Computed values

HSE06 gives missing O atom near the interface of an Al₂O₃ film on Al₀.₂₅Ga₀.₇₅N(0001) (interface 2 between Al₀.₂₅Ga₀.₇₅N (N face, (0001̄)) and amorphous Al₂O₃, 3.2 Å into the Al₂O₃, 3 Al nearest neighbours) (remark: one site in one model; includes a wider rearrangement of the stack; not converged with the cell's size; a lower structure may be missing; this method missed its lab check) an ε(+2/+1) − E_VBM, Al₀.₂₅Ga₀.₇₅N of 2.81 eV, a thermodynamic transition level (+2/+1), energy below the conduction band edge of Al₀.₂₅Ga₀.₇₅N of 0.90 eV, an E(+2/+1) − EV, with EV of amorphous Al₂O₃ of 3.59 eV and a depth of the (+2/+1) defect level below the conduction band edge of amorphous Al₂O₃ of 1.85 eV.

HSE06 predicts that an N vacancy near the Si₃N₄/polar-Al₀.₂₅Ga₀.₇₅N interfaces (in Al₀.₂₅Ga₀.₇₅N, 3.3 Å from interface 2 (Al₀.₂₅Ga₀.₇₅N (0001̄), N face, against Si₃N₄), 1 Al + 3 Ga neighbours) (remark: one site in one model; a metastable level; not converged with the cell's size; this method missed its lab check) has an ε(+3/+2) − E_VBM, Al₀.₂₅Ga₀.₇₅N of 1.08 eV, a thermodynamic transition level (+3/+2), energy below the conduction band edge of Al₀.₂₅Ga₀.₇₅N of 2.64 eV, an E(+3/+2) − EV, with EV of amorphous Si₃N₄ of 0.64 eV and a depth of the (+3/+2) defect level below the conduction band edge of amorphous Si₃N₄ of 3.80 eV.